* Mo$_{2}$Ti$_{3}$Sc$_{5}$B$_{14}$C$_{3}$ (No. 156): r2SCAN G 212 GPa, Young's modulus E 488 GPa
* CdF$_{2}$(111) (Fm$\bar{3}$m)/CdCl$_{2}$(0001) (R$\bar{3}$m) stack: r²SCAN+rVV10 ideal work of separation 0.383 J/m^2, closest atomic contact across the interface 3.04 Å, interface dipole potential 0.722 eV